Calculated properties

Compound	Symmetry	System	Theory	Result	lab value
NiGeO4	Cmmm, orthorhombic	-	hybrid DFT (HSE06)	calculated direct band gap 1.17 eV	-
BiBa2Sb2	Immm, orthorhombic	-	r²SCAN+rVV10	compression modulus 40 GPa	-
AlGaCu2Se4	P2221, orthorhombic	-	DFT (r2SCAN)	net magnetic moment μ 0.00 Bohr magnetons per atom	-
Th3Y5B20	P1, triclinic	-	DFT (r2SCAN)	net magnetic moment μ 0.00 Bohr magnetons per atom	-
Cs2CuVTe3S	Pbcm	-	DFT (r2SCAN)	enthalpy of formation -0.88 eV per atom	-
Zr2MgN3	I41/amd, tetragonal	-	DFT (r2SCAN)	photon-energy span of the optically clear window above the lowest-lying plasmon mode 0.11 eV; hyperbolic bandwidth 0.00 eV; chroma C* 25; L* value 42; CIE a* 24; color coordinate b* -7	-
SnZr2MgSe6	R3, rhombohedral	-	r²SCAN+rVV10	V/N 25.5 A^3/atom	-
CsCl-type AlTb	-	-	DFT (r2SCAN)	mass per unit volume 6.60 g/cm3; E_hull (compound itself excluded from the hull) 40 meV per atom; Fermi-level density of states 0.30 per eV per atom	AlTb (Pbcm): density 6.621 g/cm³ (X-ray density)
AlZnNaS3	Cc, monoclinic	-	DFT (r2SCAN)	modulus of elasticity in shear 21 GPa; modulus of elasticity 57 GPa	-
CoPaGe	F-43m, cubic	temperature: 900, bands: hse06, carriers: holes, doping: 19	derived from AMSET without the carriers' screening of phonons (r²SCAN's bands fitted to HSE06's, with spin-orbit coupling), and from the phonons' Boltzmann equation (r²SCAN)	peak p-type ZT at 900 K with the lattice thermal conductivity scaled from 300 K 2.04	-
RaGeO3	P212121, orthorhombic	-	DFT (r2SCAN)	V/N 18.1 A^3/atom	-
TaHgO3	I4122, tetragonal	-	DFT (r2SCAN)	highest principal lattice thermal conductivity (LTC) at 300 K from an r2SCAN phonon BTE calculation 2.54 W/mK	-
Sn2ZrSe4	Pbam, orthorhombic	temperature: 300	Boltzmann equation in r²SCAN+rVV10	mean κ_lat at T = 300 K obtained by solving the phonon Boltzmann equation with r2SCAN force constants 1.19 W/mK; mean relative phonon linewidth at 300 K (BTE, r2SCAN) 2.93 %; proportion of κL due to wave-like phonon tunnelling at 300 K (Boltzmann equation, r2SCAN) 8.78 %	-
AuScTe2	R3m	-	hybrid DFT (HSE06)	calculated Eg 0.51 eV	-
ZnMg2S3	Imm2, orthorhombic	-	DFT (r2SCAN)	conduction-band density of states effective mass 0.26 m_e; hole density-of-states effective mass 3.19 m_e; minimum energy separation to the next conduction band for states near the CBM 1.52 eV; effective electron mass mn* in the direction of lowest mass 0.24 m_e; m*e along the heaviest axis 0.29 m_e; energy of the lowest opposite-spin conduction state above the conduction band minimum 0.00 eV	-
AgGe2SbTe4	R-3m, rhombohedral	-	DFT (r2SCAN)	compression modulus 47 GPa	-